Interstitial C in bixbyite In2O3 (Ia-3) was studied in a hydrogen-like model (on r²SCAN's band mass) (remark: a hydrogen-like estimate), where its donor transition level below the conduction band minimum equals 0.03 eV.
A rhodium atom occupying a niobium lattice site in lithium triniobate (P21/c) was studied in r²SCAN, against HSE06's band edges, where its donor transition level below the conduction band minimum equals 3.05 eV, its acceptor ionization energy ΔEA from the valence band edge equals 1.98 eV, its trap depth of the deepest defect level, relative to the nearest band edge equals 2.21 eV, its defect emission peak energy equals 1.84 eV and its classical barrier for nonradiative carrier capture equals 1.46 eV.
An interstitial lithium atom in CdBeGe2As4 (I-4) was studied in a hydrogen-like model (on r²SCAN's band mass) (remark: a hydrogen-like estimate), where its donor transition level below the conduction band minimum equals 0.01 eV and its trap depth of the deepest defect level, relative to the nearest band edge equals 0.01 eV.
Interstitial Pd in moganite-type AlPO4 (P2/c) was studied in r²SCAN, against HSE06's band edges, where its donor transition level below the conduction band minimum equals 3.84 eV, its acceptor ionization energy ΔEA from the valence band edge equals 6.41 eV and its trap depth of the deepest defect level, relative to the nearest band edge equals 3.84 eV.
A titanium atom occupying a zinc lattice site in BeZn3Se4 (P-43m) was studied in r²SCAN, against HSE06's band edges, where its donor transition level below the conduction band minimum equals 1.41 eV and its trap depth of the deepest defect level, relative to the nearest band edge equals 1.41 eV.
Within r²SCAN, against HSE06's band edges, interstitial C in Cu2ZnSnSe2S2 (Fmm2) is found to have a donor transition level below the conduction band minimum of 0.32 eV and a trap depth of the deepest defect level, relative to the nearest band edge of 0.32 eV.
Within r²SCAN+rVV10, against HSE06's band edges, a bismuth atom occupying a tellurium lattice site in ordered Hg0.25Zn0.75Te (Pmn21) is found to have a donor transition level below the conduction band minimum of 1.58 eV, an acceptor ionization energy ΔEA from the valence band edge of 0.46 eV and a trap depth of the deepest defect level, relative to the nearest band edge of 0.46 eV.
A lead atom occupying a zinc lattice site in ordered Mg0.5Zn0.5Se (Pmn21) was studied in r²SCAN, against HSE06's band edges, where its donor transition level below the conduction band minimum equals 1.86 eV and its trap depth of the deepest defect level, relative to the nearest band edge equals 1.07 eV.
Pd on Ga's site in GaAl3N4 (Pm) was studied in r²SCAN, against HSE06's band edges, where its donor transition level below the conduction band minimum equals 3.61 eV, its acceptor ionization energy ΔEA from the valence band edge equals 2.66 eV and its trap depth of the deepest defect level, relative to the nearest band edge equals 2.27 eV.
An arsenic atom occupying a selenium lattice site in scandium sesquiselenide (Fddd) was studied in r²SCAN, against HSE06's band edges, where its donor transition level below the conduction band minimum equals 1.25 eV, its acceptor ionization energy ΔEA from the valence band edge equals 0.38 eV and its trap depth of the deepest defect level, relative to the nearest band edge equals 0.38 eV.
Within a hydrogen-like model (on r²SCAN+rVV10's band mass), an interstitial magnesium atom in zirconium(IV) selenide (P-3m1) (remark: a hydrogen-like estimate) is found to have a donor transition level below the conduction band minimum of 0.01 eV and a trap depth of the deepest defect level, relative to the nearest band edge of 0.03 eV.
A tin atom occupying a lutetium lattice site in fergusonite lutetium orthoniobate was studied in r²SCAN, against HSE06's band edges, where its donor transition level below the conduction band minimum equals 1.63 eV, its acceptor ionization energy ΔEA from the valence band edge equals 3.60 eV, its trap depth of the deepest defect level, relative to the nearest band edge equals 1.63 eV, its defect emission peak energy equals 2.63 eV and its classical barrier for nonradiative carrier capture equals 2.07 eV.